transition-state theory on r²SCAN+rVV10 run on amorphous SiO₂ surface bearing 4.1 OH groups per nm², reaction O-H* + HfCp(NMe2)3 → O-Hf(C5H5)(NMe2)2* + HNMe2 (HfCp(NMe2)3 = (cyclopentadienyl)tris(dimethylamido)hafnium) at a full inhibitor layer of butanoic acid (bound by nPrCOOH + OH* → C4H7O2* + H2O; 3.4 per nm²), less one molecule per cell,, 1.45 nm² cell, gas at 10 Pa (remark: not checked against measurements; from a constrained structure, not a true saddle; one patch of a glass that a learned potential made; the separated products may be too high; the slab has a lower form; with estimated vibrations) finished: log10 of the site-normalised net rate (s⁻¹) at 150 °C, parallel reactions not considered = 4.1, log10 of the site-normalised net rate (s⁻¹) at 250 °C, parallel reactions not considered = 4.1, log10 of the site-normalised net rate (s⁻¹) at 350 °C, parallel reactions not considered = 4.0